sudburyite (PdSb) [P63/mmc], (10-11) surface / r2SCAN+rVV10 / surface energy: 0.97 J/m2
600 °C-grown Ge with 10^19.5/cm³ Ga doping / VASP (PBEsol with hybrid band edges) / log10 of the holes per cm³: 19.50 / acceptor level: 0.00817 eV / supersaturation: -0.428 eV
orthorhombic Ir₄ZnB₃ [Pmmm] / r²SCAN / volume: 11.8 Å³/atom
CuScO₂:Mg (N_Mg = 10^19.85 cm⁻³, T_growth = 1100 °C, anion share = 0, Cu share = 0) / VASP (PBEsol with hybrid band edges) / log10 of the holes per cm³: 18.68 / supersaturation: -0.181 eV